First-principles data

According to HSE06, Pt3NiCuAl3 in R3, rhombohedral has a near-Fermi-level density of states (DOS, window half-width ≈ 0.4 eV) of 0.342 states/eV per atom.
According to r2SCAN, Y8CTe3S3 in R-3m has a near-Fermi-level density of states (DOS, window half-width ≈ 0.4 eV) of 0.421 states/eV per atom.
At the PBEsol+D3(BJ) level, LaZn3Si in Fmm2 shows a near-Fermi-level density of states (DOS, window half-width ≈ 0.4 eV) of 0.295 states/eV per atom.
At the r2SCAN level, CoNi3Pt4 in P1, triclinic shows a near-Fermi-level density of states (DOS, window half-width ≈ 0.4 eV) of 0.919 states/eV per atom, a spin polarization around the Fermi energy of -61.25 %, a largest local magnetic moment (spin contribution) of 2.162 μB and an E_mix (ref. NiPt and CoPt, both C2/m) of -4.741 meV atom⁻¹.
According to LDA, a neutral Mo vacancy in ZrMoO4 in Cmmm (24-atom cell) has a near-Fermi-level density of states (DOS, window half-width ≈ 0.4 eV) of 0.247 states/eV per atom, a spin polarization around the Fermi energy of 45.85 %, a total magnetic moment per cell of 1.802 μB and a largest local magnetic moment (spin contribution) of 1.221 μB.
According to PBEsol, a neutral Ir vacancy in IrCo2Ni in I-4m2 (32-atom cell) has a near-Fermi-level density of states (DOS, window half-width ≈ 0.4 eV) of 1.454 states/eV per atom, a spin polarization around the Fermi energy of -20.59 %, a total magnetic moment per cell of 32.22 μB and a largest local magnetic moment (spin contribution) of 1.649 μB.
According to v2-sregTM, Tl substituting for In in Ti2MnIn in P4/mmm (1 in 8) has a near-Fermi-level density of states (DOS, window half-width ≈ 0.4 eV) of 0.572 states/eV per atom.
At the PBEsol level, a Cd atom occupying a Ga lattice site in Fe6IrGa in R-3m, rhombohedral (1 in 4) shows a near-Fermi-level density of states (DOS, window half-width ≈ 0.4 eV) of 0.838 states/eV per atom, a spin polarization around the Fermi energy of -18.03 %, a total magnetic moment per cell of 60.23 μB and a largest local magnetic moment (spin contribution) of 2.564 μB.